Calculated properties

* otherwise bare GaAs(110) surface under −3.0% biaxial strain, reaction CH3* + H* → CH4(g) (recombinative desorption) at two bonded surface atoms (Ga-CH3 and As-H), 1.27 nm² slab cell: HSE06-D3(BJ)//r2SCAN+rVV10 (remark: not checked against measurements) reaction energy with products at infinite separation -0.16 eV, ΔEr to the adsorbed product state, prior to desorption -0.38 eV, energy of desorption of the gaseous product 0.22 eV